With HSE06 on r²SCAN geometries, we obtain for an O atom (bonded to 2 In and 1 Ga; 3.37 Å from the defect) at an O vacancy (charge +2; the missing O was bonded to 3 In; nearest metals In at 2.3 Å, In at 2.5 Å, In at 2.7 Å, Ga at 3.2 Å and Ga at 3.6 Å) in reduced-density amorphous InGaZnO4 (ρ = 4.75 g cm⁻³) (remark: such values missed their lab check; a learned potential made the glass) a ¹⁷O NMR quadrupolar coupling parameter C_Q of 4.61 MHz.